Calculated properties

Q: What does LAK on r2SCAN geometries give for a Zn atom (bonded to 4 O; 3.44 Å from the defect) at an O vacancy holding one H (charge -1; as H on metal; the missing O was bonded to 3 Ga; nearest metals Ga at 1.5 Å, Ga at 2.0 Å, Zn at 2.7 Å, Ga at 2.8 Å and Zn at 3.4 Å) in non-crystalline Ga-Zn oxide of metal composition Ga:Zn = 2:1 (remark: such values missed their lab check; a learned potential made the glass; metals trap two of the electrons)?
A: The quadrupole coupling C_Q of ⁶⁷Zn is -29.1 MHz.

Task: estimate the LAK on r2SCAN geometries result for a Zn atom (bonded to 4 O; 3.21 Å from the defect) at interstitial H (charge -1; as H on metal; nearest metals Zn at 1.7 Å, Zn at 1.7 Å, Zn at 2.9 Å, Zn at 3.1 Å and Zn at 3.2 Å) in amorphous In-Zn oxide (In:Zn = 1:5) (remark: such values missed their lab check; a learned potential made the glass; usually not the lowest form at this charge).
Answer: quadrupole coupling C_Q of ⁶⁷Zn -23.0 MHz

Task: estimate the r²SCAN result for a Zn atom (bonded to 4 O; 3.87 Å from the defect) at an O vacancy with one H 2.3 Å away (charge -1; as H on metal; the missing O was bonded to 1 In and 2 Ga; the metals nearest to the vacant site are Ga at 1.5 Å, Zn at 1.6 Å, Zn at 2.3 Å, Ga at 2.5 Å and Ga at 3.0 Å) in amorphous InGaZnO4 (remark: such values missed their lab check; a learned potential made the glass; metals trap two of the electrons, and in HSE06 such forms are almost never as stable as charge +1; the sign means little, as η is near 1).
Answer: quadrupole coupling C_Q of ⁶⁷Zn 19.7 MHz and field-gradient asymmetry η 0.96

Task: estimate the LAK on r2SCAN geometries result for a Zn atom (bonded to 4 O; 2.89 Å from the defect) at an O vacancy with one H 2.5 Å away (charge -1; as H on metal; the missing O was bonded to 3 In; the metals nearest to the vacant site are In at 1.9 Å, In at 2.2 Å, In at 2.4 Å, In at 2.5 Å and Ga at 3.6 Å) in amorphous multicomponent oxide with In, Ga and Zn cations in a mole ratio of 5:1:6 (remark: such values missed their lab check; a learned potential made the glass; it may ionize in a larger cell; metals trap two of the electrons, and in HSE06 such forms are almost never as stable as charge +1; includes a lasting rearrangement of the glass).
Answer: quadrupole coupling C_Q of ⁶⁷Zn -10.4 MHz

Task: estimate the r2SCAN with semicore states result for a Zn atom (bonded to 4 O at 1.89 to 2.01 Å) in non-crystalline In-Zn oxide of metal composition In:Zn = 2:1 (undefected host, quenched structure no. 5) (remark: such values missed their lab check; a learned potential made the glass).
Answer: quadrupole coupling C_Q of ⁶⁷Zn 21.3 MHz

Q: What does HSE06 on r2SCAN geometries give for a Zn atom (bonded to 3 O and 1 H; to 4 O without the defect; 1.81 Å from the defect) (the higher in coupling of 2 such) at an O vacancy holding one H (charge +1; as H on metal; the missing O was bonded to 1 In and 3 Zn; nearest metals Zn at 1.8 Å, Zn at 1.8 Å, Zn at 2.0 Å, In at 2.4 Å and Ga at 3.6 Å) in amorphous multicomponent oxide with In, Ga and Zn cations in a mole ratio of 1:1:4 (remark: such values missed their lab check; a learned potential made the glass)?
A: The quadrupole coupling C_Q of ⁶⁷Zn is -32.6 MHz.

Task: estimate the HSE06 on r2SCAN geometries result for a Zn atom (bonded to 3 O; to 4 O without the defect; 2.71 Å from the defect) at an O vacancy (charge +2; the missing O was bonded to 1 Ga and 3 Zn; nearest metals Ga at 2.0 Å, Zn at 2.1 Å, Zn at 2.6 Å, Zn at 2.7 Å and Ga at 3.2 Å) in non-crystalline Ga-Zn oxide of metal composition Ga:Zn = 1:5 (remark: such values missed their lab check; a learned potential made the glass).
Answer: quadrupole coupling C_Q of ⁶⁷Zn 46.7 MHz

Q: What does r²SCAN give for a Zn atom (bonded to 3 O; 3.08 Å from the defect) at interstitial H (charge +1; as a hydroxyl; nearest metals Zn at 2.4 Å, Zn at 2.4 Å, In at 2.5 Å, In at 2.6 Å and In at 2.7 Å) in amorphous In-Ga-Zn oxide (In:Ga:Zn = 2:1:3) (remark: such values missed their lab check; a learned potential made the glass)?
A: The quadrupole coupling C_Q of ⁶⁷Zn is 48.1 MHz and the field-gradient asymmetry η is 0.48.